GGA-PBEsol gives WTa5CN5 (space group P3m1) a mean atomic volume of 10.6 Å³/atom. HSE06 hybrid DFT gives ordered Li0.5Na0.5Cl (space group I-42d) a computed direct band gap of 6.577 eV. PET-OMat-S (machine-learned potential) predicts that BiLiRb2 (space group Cmcm) ((001) in-plane biaxial strain of +2%, no out-of-plane cell relaxation) has an elastic strain energy of 2.570 meV/atom and an average of the two in-plane principal stresses (tension taken as positive) of 0.464 GPa. r2SCAN meta-GGA gives CSi2 (space group I4_1/amd) an E_f of 0.17 eV atom⁻¹.